Calculated properties

Q: What does r2SCAN give for a sheet of NbZrS2Te2 (+2.4% biaxial strain in its plane)?
A: The electronic DOS in a window of about ±0.2 eV centered on the Fermi energy is 0.585 states/eV per atom, the E_strain is 9.865 meV atom⁻¹ and the average in-plane stress σ2D (+ tensile, − compressive) is 1.715 N/m.

Task: estimate the LDA result for monoclinic In3SbSe3Te3 [#6].
Answer: electronic DOS in a window of about ±0.2 eV centered on the Fermi energy 0.189 states/eV per atom